DFT results

Formula, System, Theory, Remark, Solution energy (taking up corundum and HF and giving off monoclinic HfO2 and H2O) [eV per Al], Change in vacuum-level discontinuity on dopant incorporation (surface near the dopants minus remote surface) [eV]
M-phase (P21/c) HfO2 (-111) film with 6 layers of metal ions and vacuum on both sides, "bare, doped with 1 Al for Hf and 1 F for O per 44 Å² cell, dopants in the outermost cation layer", PBEsol on r2SCAN+rVV10 geometries, not checked against measurements, -0.475, -0.07